[r²SCAN+rVV10] Mg4Te3S (11-23) (R3m, no. 160): surface energy = 0.6 J/m2
[PBEsol] Li2PtIn (F-43m, no. 216): volume = 16 Å³/atom
[r²SCANh] Sr2Ti6O11N2 (C2/m): theoretical least direct gap = 2.80 eV, theoretical band gap with spin-orbit coupling = 2.75 eV, density = 4.29 g/cm³, energy above competing phases = 37 meV/atom
[the Bethe-Salpeter equation (on r²SCAN's bands)] BaTeS3 (Pnma, no. 62): binding energy of the lowest singlet exciton by the Bethe-Salpeter equation = 0.383 eV, height of the lowest singlet exciton above the lowest triplet = 147.8 meV, separation of the lowest singlet from the first that isn't dark = 132 meV
[an independent-particle absorption spectrum (r²SCAN+rVV10, shifted to HSE06's gap)] hexagonal YInO3 (P6_3cm, no. 185): theoretical height of the onset of absorption above the band gap = 0.35 eV, birefringence at 589 nm = 0.016, refractive index at 589 nm = 1.99
[Boltzmann equation in r²SCAN+rVV10, with Mg's mass set to 69.7] Mg2Ga2S5 (P-3m1, no. 164), temperature: 300, mass of: Mg, mass: 69.7: mean lattice thermal conductivity at 300 K by the Boltzmann equation in r2SCAN, with one element's mass changed = 7.01 W/(m K), lattice thermal conductivity in its best direction at 300 K by the Boltzmann equation in r2SCAN, with one element's mass changed = 9.88 W/(m K), lattice thermal conductivity in its worst direction at 300 K by the Boltzmann equation in r2SCAN, with one element's mass changed = 1.26 W/(m K), ratio of the best direction's lattice thermal conductivity to the worst's at 300 K by the Boltzmann equation in r2SCAN, with one element's mass changed = 7.81, mean lattice thermal conductivity with one isotope of each element at 300 K by the Boltzmann equation in r2SCAN, with one element's mass changed = 7.17 W/(m K), mean width of the phonons, as a share of their frequency, at 300 K by the Boltzmann equation in r2SCAN, with one element's mass changed = 1.73 %
[r²SCAN+rVV10] Y2Co3 (Cmce): width of the hyperbolic range of photon energy = 0.00 eV, chroma C* = 2, lightness L* = 77, redness a* = 0.00, yellowness b* = -2, least plasma energy over polarisations = 1.32 eV
[r²SCAN+U, with HSE06's ε∞] popovite (Cu5O2(AsO4)2): static dielectric constant = 9